With PBE, we obtain for Co4Mn2TiSb (space group P4/mmm, no. 123) (1/1 superlattice) an E_form of -0.20 eV/atom.
Calculations on ZnCdC2O6 (space group R32) (2 + 2 superlattice) with PBEsol (remark: doubtful) yield an orientationally averaged effective hole mass (harmonic average) of 2.049 m_0.
With PBE, we obtain for ZnSiO3 (space group C2/m) a mean Zn–neighbor distance (6 nearest neighbors) of 2.263 Å.
Calculations on an ultrathin sheet of Bi2S3 (parallel bilayer, S-on-S stacking) with PBE+D3(BJ) yield a cell parameter a of 3.992 Å, a ⟨d_NN⟩ of 2.775 Å, a distance between the outermost atomic planes of 16.76 Å and a center-to-center interlayer distance of 10.12 Å.
With PBEsol, we obtain for a sheet of MoTe2 (two layers, parallel, Te over Te) an electron affinity (EA) of 3.78 eV.
With PBE+D3, we obtain for an ultrathin sheet of Cd2PCl (parallel bilayer, Cd-on-Cd stacking) (remark: doubtful) an electron work function of 4.56 eV.
Calculations on In4AlGaAs4Sb2 (space group P3m1, no. 156) (1/1 superlattice) with optB88-vdW (remark: doubtful: it includes the strain energy of another functional's geometry) yield an E_form of -0.20 eV/atom.
With PBE, we obtain for NaLiNb2O6 (space group R3, no. 146) an atomic volume of 11.9 Å3/atom.
Calculations on PdCo2Pt (space group C2/m) with SevenNet-0 (machine-learned potential) yield a G_H of 67.61 GPa, a VRH-averaged elastic modulus E of 180.7 GPa and a highest Γ-point phonon frequency of the simulation cell of 203.9 cm-1.
Calculations on Fe2PdPtNi4 (space group Pm, no. 6) (2/2 superlattice) with EAM (force field) yield an atomic volume of 11.9 Å3/atom.
With PBE, we obtain for Al2B2N2AsP (space group P3m1, no. 156) (1/1 superlattice) a second-order elastic constant C33 of 354.2 GPa and a second-order elastic constant C44 of 74.77 GPa.
Calculations on CsCl-type CsI (space group Pm-3m, no. 221) with PBEsol yield an E_form of -1.72 eV/atom. Experimentally, it has a formation enthalpy of -346.4 kJ/mol, or -1.795 eV/atom (cubic, 298 K).
Calculations on AlInGa2N2As2 (space group Pc, no. 7) (2/2 superlattice) with MACE-MPA-0 (machine-learned potential) yield a compression modulus of 75 GPa.
With HSEsol, we obtain for an ultrathin sheet of InScSTe2 (2L, θ = 180°, S aligned over a subsurface Te atom) (remark: doubtful) a valence band maximum below the vacuum level of 5.43 eV.
With PBE, we obtain for Hf3O (space group P6322, no. 182) (remark: doubtful: it includes the strain energy of another functional's geometry) an E_form of -1.37 eV/atom.
With optB86b-vdW, we obtain for TiRuPtCu (space group Pmmm, no. 47) (remark: doubtful: it includes the strain energy of another functional's geometry) an E_form of -0.47 eV/atom.
With PET-OMat-S (machine-learned potential), we obtain for Ga3AlP2Sb2 (space group Cm, no. 8) an E_form of -0.24 eV/atom.
Calculations on HfBiZn (space group P4/mmm) (1 + 1 superlattice) with PET-OMat-S (machine-learned potential) (remark: doubtful: it relaxed to a cell whose proportions differ from the given one's by over 8%) yield an E_form of 0.04 eV/atom.
Calculations on an ultrathin sheet of GaSe (180°-twisted bilayer, Se-on-Ga stacking) with PBE+D3(BJ) yield an electron affinity (EA) of 3.94 eV.
Calculations on NbWRe (space group Cmmm, no. 65) (1/1 superlattice) with r2SCAN yield a mean Nb–neighbor distance (8 nearest neighbors) of 2.768 Å.
With WC, we obtain for PdCuInBi (space group P3m1, no. 156) (remark: doubtful: it includes the strain energy of another functional's geometry) an E_form of -0.17 eV/atom.
Calculations on an ultrathin sheet of GaS with rSCAN yield a valence band maximum below the vacuum level of 6.62 eV.
With PBE, we obtain for Nb2MoWS2Se6 (space group Pmm2, no. 25) (1/1 superlattice) a density of electronic states g(E) within roughly 0.4 eV on either side of the Fermi level of 0.446 states/eV per atom.
With PBE, we obtain for Ta2NbN3 (space group P-6, no. 174) a density of electronic states g(E) within roughly 0.4 eV on either side of the Fermi level of 0.117 states/eV per atom.
With PBEsol, we obtain for MgSO (space group R3m, no. 160) a cell parameter a of 3.546 Å, a lattice parameter c of 11.88 Å, a density of 2.787 g cm⁻³, a ⟨d_NN⟩ of 1.878 Å and a mean nearest-neighbour (NN) separation for sulfur of 1.715 Å.
Calculations on CsGeI2Br (space group Pmmm, no. 47) with PBEsol yield an atomic volume of 37.6 Å3/atom.
Calculations on Li2TaNbO6 (space group R3, no. 146) (2/2 superlattice) with PBEsol yield a density of 6.062 g cm⁻³, a ⟨d_NN⟩ of 1.932 Å, a cell parameter a of 5.138 Å, a lattice parameter c of 27.58 Å, a mean Nb–neighbor distance (6 nearest neighbors) of 1.991 Å and a mean Ta–neighbor distance (6 nearest neighbors) of 1.994 Å.
Calculations on a sheet of CdI2 (two layers, parallel, I over a deeper I) with PBE+D3(BJ) yield a binding energy per unit area between the two layers of 0.214 J/m².
Calculations on an ultrathin sheet of HfSe2 (180°-twisted bilayer with Se in the hollow position) with LDA yield an electron affinity (EA) of 5.93 eV.
With PBEsol, we obtain for Hf2N (space group P42/mnm, no. 136) a cell parameter a of 5.294 Å, a lattice parameter c of 3.226 Å, a density of 13.62 g cm⁻³, a ⟨d_NN⟩ of 2.212 Å and a mean Hf–neighbor distance (3 nearest neighbors) of 2.220 Å.
With PBE, we obtain for Zn4TeSeS2 (space group P-4m2) (2 + 2 superlattice) an E_form of -0.65 eV/atom.
With LDA, we obtain for InGaAl2N4 (space group P3m1) (1 + 1 superlattice) a density of 5.255 g cm⁻³, a ⟨d_NN⟩ of 1.916 Å, a cell parameter a of 3.200 Å, a lattice parameter c of 10.50 Å, a mean Ga–neighbor distance (4 nearest neighbors) of 1.949 Å and a mean In–neighbor distance (4 nearest neighbors) of 2.084 Å.